Calculated properties

Compound  System  Theory  Remark  Binding energy offset of the hafnium 4f7/2 photoemission peak from the substrate's own peak [eV]  Hf 4f7/2 XPS shift due to initial-state effects, measured from the substrate's own peak [eV]  Final-state (screening) contribution to the Hf 4f7/2 binding energy shift from the substrate line [eV]
hydroxylated monoclinic HfO2(-111) surface (2.3 terminal OH/nm², 2.3 bridging OH/nm²)  surface Hf atom (bonded to 6 O, and to Cl of the adsorbate; 1.8 Å below the adsorbate-free surface's top heavy atom; one of 2 alike) beside the adsorbed product of the step O-H* + ZrCl4 → O-ZrCl3* + HCl, at a coverage of 0.76/nm²  r²SCAN ΔSCF on r²SCAN+rVV10 geometries  its lab check passed, but had no case like this; the product may have lower forms; less sure for a transition metal in a compound  0.14  0.12  0.02